Li2Pt3Ge in R-3m | r2SCAN | spin polarisation of the current, negative for the minority spin: 0.00 % | lowest plasma frequency of any direction: 4.10 eV | highest plasma frequency of any direction: 4.17 eV | resistivity times mean free path: 19.7 10⁻¹⁶ Ω m² | resistivity times mean free path, along the best axis: 19.4 10⁻¹⁶ Ω m² | resistivity times mean free path, along the worst axis: 20.2 10⁻¹⁶ Ω m²
Sn$_{4}$Ni$_{3}$ in C2/m | r2SCAN | spin polarisation of the current, negative for the minority spin: 0.00 % | lowest plasma frequency of any direction: 3.48 eV | highest plasma frequency of any direction: 5.74 eV | resistivity times mean free path: 14.3 10⁻¹⁶ Ω m² | resistivity times mean free path, along the best axis: 10.4 10⁻¹⁶ Ω m² | resistivity times mean free path, along the worst axis: 24.6 10⁻¹⁶ Ω m²
MnP-type IrSi in Pnma | r2SCAN | spin polarisation of the current, negative for the minority spin: 0.00 % | lowest plasma frequency of any direction: 1.84 eV | highest plasma frequency of any direction: 5.66 eV | resistivity times mean free path: 17.1 10⁻¹⁶ Ω m² | resistivity times mean free path, along the best axis: 8.2 10⁻¹⁶ Ω m² | resistivity times mean free path, along the worst axis: 67.6 10⁻¹⁶ Ω m²
Hf$_{7}$N$_{8}$ in P$\bar{1}$ | r2SCAN | spin polarisation of the current, negative for the minority spin: 0.00 % | lowest plasma frequency of any direction: 4.12 eV | highest plasma frequency of any direction: 5.60 eV | resistivity times mean free path: 15.8 10⁻¹⁶ Ω m² | resistivity times mean free path, along the best axis: 12.4 10⁻¹⁶ Ω m² | resistivity times mean free path, along the worst axis: 20.4 10⁻¹⁶ Ω m²
TlSn2Te3 in Immm | r2SCAN+rVV10 | spin polarisation of the current, negative for the minority spin: 0.00 % | root-mean-square Fermi velocity: 6.74 10⁵ m/s | lowest plasma frequency of any direction: 3.35 eV | resistivity times mean free path: 21.0 10⁻¹⁶ Ω m² | resistivity times mean free path, along the best axis: 13.6 10⁻¹⁶ Ω m² | resistivity times mean free path, along the worst axis: 28.9 10⁻¹⁶ Ω m²
AuNiHf in P$\bar{6}$m2 | r2SCAN | spin polarisation of the current, negative for the minority spin: 0.00 % | lowest plasma frequency of any direction: 4.65 eV | highest plasma frequency of any direction: 5.65 eV | resistivity times mean free path: 8.7 10⁻¹⁶ Ω m² | resistivity times mean free path, along the best axis: 8.1 10⁻¹⁶ Ω m² | resistivity times mean free path, along the worst axis: 10.0 10⁻¹⁶ Ω m²
Y$_{4}$SiS$_{3}$ in I4/mmm | r2SCAN | spin polarisation of the current, negative for the minority spin: 0.00 % | lowest plasma frequency of any direction: 3.93 eV | highest plasma frequency of any direction: 4.72 eV | resistivity times mean free path: 18.9 10⁻¹⁶ Ω m² | resistivity times mean free path, along the best axis: 17.2 10⁻¹⁶ Ω m² | resistivity times mean free path, along the worst axis: 23.5 10⁻¹⁶ Ω m²
CuRhCa in Pnma | r2SCAN | spin polarisation of the current, negative for the minority spin: 0.00 % | lowest plasma frequency of any direction: 1.92 eV | highest plasma frequency of any direction: 2.17 eV | resistivity times mean free path: 30.4 10⁻¹⁶ Ω m² | resistivity times mean free path, along the best axis: 25.2 10⁻¹⁶ Ω m² | resistivity times mean free path, along the worst axis: 35.1 10⁻¹⁶ Ω m²
Ru$_{6}$ZrP$_{4}$ in P$\bar{6}$m2 | r2SCAN | spin polarisation of the current, negative for the minority spin: 0.00 % | lowest plasma frequency of any direction: 2.16 eV | highest plasma frequency of any direction: 3.92 eV | resistivity times mean free path: 22.0 10⁻¹⁶ Ω m² | resistivity times mean free path, along the best axis: 12.4 10⁻¹⁶ Ω m² | resistivity times mean free path, along the worst axis: 36.0 10⁻¹⁶ Ω m²
Ta$_{3}$Ca$_{2}$Na$_{2}$O$_{10}$ in I4/mmm | r2SCAN | spin polarisation of the current, negative for the minority spin: 0.00 % | lowest plasma frequency of any direction: 0.05 eV | highest plasma frequency of any direction: 3.11 eV | resistivity times mean free path: 50.0 10⁻¹⁶ Ω m² | resistivity times mean free path, along the best axis: 33.4 10⁻¹⁶ Ω m² | root-mean-square Fermi velocity: 6.37 10⁵ m/s
C14 Laves phase Zn$_{2}$Mg | r2SCAN+rVV10 | spin polarisation of the current, negative for the minority spin: 0.00 % | root-mean-square Fermi velocity: 8.70 10⁵ m/s | lowest plasma frequency of any direction: 5.28 eV | resistivity times mean free path: 16.3 10⁻¹⁶ Ω m² | resistivity times mean free path, along the best axis: 16.1 10⁻¹⁶ Ω m² | resistivity times mean free path, along the worst axis: 16.8 10⁻¹⁶ Ω m²
Li3AuTl2 in P3m1 | r2SCAN | spin polarisation of the current, negative for the minority spin: 0.00 % | lowest plasma frequency of any direction: 5.78 eV | highest plasma frequency of any direction: 6.82 eV | resistivity times mean free path: 13.2 10⁻¹⁶ Ω m² | resistivity times mean free path, along the best axis: 11.2 10⁻¹⁶ Ω m² | resistivity times mean free path, along the worst axis: 14.4 10⁻¹⁶ Ω m²